| compound | space group | system | theory | remark | result |
|---|---|---|---|---|---|
| cubic titanium dioxide (TiO$_2$) | No. 227 | -2.25% biaxial (110) strain at constant perpendicular cell length | Buckingham (force field) | - | energy relative to the unstrained cell 14.48 meV/atom; mean in-plane stress, positive in tension -4.211 GPa |
| In3GaTe2Se2 | P3m1 | +1.6% biaxial strain in the (0001) plane | rev-vdW-DF2 | - | energy relative to the unstrained cell 3.265 meV/atom; mean in-plane stress, positive in tension 1.007 GPa |
| rhombohedral InAlO$_3$ | No. 161 | +1% biaxial (11$\bar{2}$0) strain at constant perpendicular cell length | GGA-PBEsol | - | energy relative to the unstrained cell 2.221 meV/atom; mean in-plane stress, positive in tension 3.894 GPa |
| Sr2HfTiO6 | P4/mmm | +3% biaxial strain in the (001) plane, other dimensions held | GGA-PBEsol | - | energy relative to the unstrained cell 28.51 meV/atom; mean in-plane stress, positive in tension 11.23 GPa |
| tellurium-I | - | +2.25% uniaxial strain parallel to [1$\bar{1}$00] | GGA-PBEsol | - | energy relative to the unstrained cell 1.436 meV/atom; uniaxial stress, positive in tension 0.637 GPa |
| tetragonal Sr$_2$ZrTiO$_6$ | No. 87 | biaxially strained by +3% in the (110) plane | rigid-ion Morse (force field) | - | energy relative to the unstrained cell 20.69 meV/atom; mean in-plane stress, positive in tension 7.925 GPa |
| wurtzite beryllium telluride | - | biaxially strained by +0.75% in the (0001) plane | GGA-PBE | - | energy relative to the unstrained cell 0.880 meV/atom; mean in-plane stress, positive in tension 1.028 GPa |
| h-boron nitride | - | -2.4% strain along the [1$\bar{1}$00] axis, no transverse cell relaxation | DFT-LDA | - | energy relative to the unstrained cell 14.77 meV/atom; uniaxial stress, positive in tension -22.86 GPa |
| Pb2HfSnO6 | Pmm2 | +2% biaxial strain in the (010) plane, other dimensions held | r²SCAN | - | energy relative to the unstrained cell 10.49 meV/atom; mean in-plane stress, positive in tension 6.113 GPa |
| trigonal GaAlAsSb | No. 156 | biaxially strained by -1% in the (0001) plane | optB88-vdW | - | energy relative to the unstrained cell 2.142 meV/atom; mean in-plane stress, positive in tension -1.313 GPa |
| rhombohedral RuCo$_3$Si$_4$ | No. 146 | biaxially strained by +4.5% in the (10$\bar{1}$0) plane | GGA-PBEsol | doubtful | energy relative to the unstrained cell 52.55 meV/atom |
| rhombohedral CaPbF$_4$ | No. 166 | biaxially strained by -1% in the (0001) plane | WC | - | energy relative to the unstrained cell 0.985 meV/atom; mean in-plane stress, positive in tension -1.129 GPa |